Calculated properties

A Zn atom (bonded to 4 O; 2.77 Å from the defect) at an O vacancy holding one H (charge +1; as H on metal; the missing O was bonded to 2 In and 2 Zn; nearest metals In at 1.9 Å, Zn at 2.5 Å, In at 2.6 Å, Zn at 3.0 Å and Zn at 3.4 Å) in amorphous In-Ga-Zn oxide (In:Ga:Zn = 1:1:2) was studied in LAK on r²SCAN geometries (remark: such values missed their lab check; a learned potential made the glass), where its quadrupole coupling C_Q of ⁶⁷Zn equals -32.5 MHz.